Computed values

triclinic Na$_3$Li(C$_2$O$_4$)$_2$ in P$\bar{1}$ / G0W0 from r2SCAN, before the exciton / computed band gap by G0W0, before the exciton 7.23 eV
tetragonal PbSn$_2$O$_6$ in P4$_2$/mnm / G0W0 from r2SCAN, before the exciton / computed band gap by G0W0, before the exciton 1.82 eV
monoclinic Sr$_2$Si$_3$O$_8$ in P2$_1$/c / G0W0 from r2SCAN, before the exciton / computed band gap by G0W0, before the exciton 7.76 eV
monoclinic TiSn$_3$O$_8$ in P2/c / G0W0 from r2SCAN, before the exciton / computed band gap by G0W0, before the exciton 4.25 eV
trigonal LaTiSbO$_6$ in P312 / G0W0 from r2SCAN, before the exciton / computed band gap by G0W0, before the exciton 5.23 eV
monoclinic DyICl$_2$ in C2/m / G0W0 from r2SCAN, before the exciton (remark: 4f levels left out) / computed band gap by G0W0, before the exciton 5.96 eV
cubic double perovskite strontium aluminum tantalate / G0W0 from r2SCAN, before the exciton / computed band gap by G0W0, before the exciton 5.98 eV
inverse spinel Cd2SnO4 in Imma / G0W0 from r2SCAN, before the exciton / computed band gap by G0W0, before the exciton 2.04 eV